Compound & Space group & Functional & Result \\
\hline
Zr4PdZn & P4/mmm & PET-OMat-S (machine-learned potential) & elastic constant C44 59.78 GPa; Poisson's ratio (Hill average) 0.342; longitudinal speed of sound in a polycrystal 4.540 km/s; transverse speed of sound in a polycrystal 2.223 km/s; elastic Debye temperature 271.9 K \\
Mg$_2$YIr$_2$ & I4/mmm & MACE-MPA-0 (machine-learned potential) & elastic constant C44 7.60 GPa; Poisson's ratio (Hill average) 0.408 \\
Ag$_3$BiSe$_4$ & I$\bar{4}$2m & PET-OMAD-S (machine-learned potential) & elastic constant C44 15.00 GPa; Poisson's ratio (Hill average) 0.412; longitudinal speed of sound in a polycrystal 3.177 km/s; transverse speed of sound in a polycrystal 1.227 km/s; elastic Debye temperature 137.6 K \\
HgLaScCd & F$\bar{4}$3m & HSE & elastic constant C44 32.39 GPa; Poisson's ratio (Hill average) 0.317; longitudinal speed of sound in a polycrystal 3.495 km/s; transverse speed of sound in a polycrystal 1.811 km/s; elastic Debye temperature 202.9 K \\
CuHg$_2$GaS$_4$ & I$\bar{4}$2m & PET-OMat-S (machine-learned potential) & elastic constant C44 32.20 GPa; highest zone-centre vibration of the computed cell 299.2 cm⁻¹; Poisson's ratio (Hill average) 0.324; longitudinal speed of sound in a polycrystal 3.857 km/s; transverse speed of sound in a polycrystal 1.968 km/s; elastic Debye temperature 231.6 K \\
BeZn4SeTe4 & R3m & PET-OMAD-S+D3(BJ) (machine-learned potential) & elastic constant C44 22.56 GPa; Poisson's ratio (Hill average) 0.307; longitudinal speed of sound in a polycrystal 4.007 km/s; transverse speed of sound in a polycrystal 2.116 km/s; elastic Debye temperature 241.5 K \\
Hg$_2$OTe & I$\bar{4}$2d & GGA-PBEsol & elastic constant C44 16.35 GPa; Poisson's ratio (Hill average) 0.443; longitudinal speed of sound in a polycrystal 2.798 km/s; transverse speed of sound in a polycrystal 0.892 km/s; elastic Debye temperature 104.3 K \\
LiCa$_2$SbO & P4/mmm & MACE-MPA-0 (machine-learned potential) & elastic constant C44 52.07 GPa; Poisson's ratio (Hill average) 0.189; longitudinal speed of sound in a polycrystal 5.629 km/s; transverse speed of sound in a polycrystal 3.487 km/s; elastic Debye temperature 420.2 K \\
SrCu$_2$O$_2$ & I4$_1$/amd & GGA-PBEsol & elastic constant C44 24.12 GPa; highest zone-centre vibration of the computed cell 611.8 cm⁻¹; Poisson's ratio (Hill average) 0.345; longitudinal speed of sound in a polycrystal 4.625 km/s; transverse speed of sound in a polycrystal 2.251 km/s; elastic Debye temperature 309.7 K \\
MgScPtAu & F$\bar{4}$3m & GGA-PBEsol & elastic constant C44 59.67 GPa; Poisson's ratio (Hill average) 0.355; longitudinal speed of sound in a polycrystal 3.995 km/s; transverse speed of sound in a polycrystal 1.893 km/s; elastic Debye temperature 245.8 K \\
BaZrN2 & I-42d & SevenNet-0+D3(BJ) (machine-learned potential) & elastic constant C44 33.31 GPa; Poisson's ratio (Hill average) 0.373; longitudinal speed of sound in a polycrystal 4.119 km/s; transverse speed of sound in a polycrystal 1.853 km/s; elastic Debye temperature 230.1 K \\
ZrAgZn$_2$ & F$\bar{4}$3m & GGA-PBEsol & elastic constant C44 49.13 GPa; Drude plasma energy (mean over directions) 5.040 eV; resistivity times mean free path, ρλ (mean over directions) 12.83 10⁻¹⁶ Ω m²; Poisson's ratio (Hill average) 0.386; longitudinal speed of sound in a polycrystal 4.360 km/s; transverse speed of sound in a polycrystal 1.877 km/s \\